{"formula": "p(2×2)-reconstructed Si(100) (initially bare, buckled dimers) after an uptake of 13.5 F atoms nm⁻²", "case": "one impact of a neutral 35 eV Ar atom, incident along the surface normal, on a trajectory passing 0.72 Å from the F atom 1.0 Å above the top and 1.81 Å from the Si atom 0.2 Å below the top, substrate at 0 K", "xc": "r2SCAN molecular dynamics", "remark": "not checked against measurements; one trajectory, not a mean", "rotational and vibrational kinetic energy of the SiF2 ejected from the front (as it comes clear) [eV]": 0.41}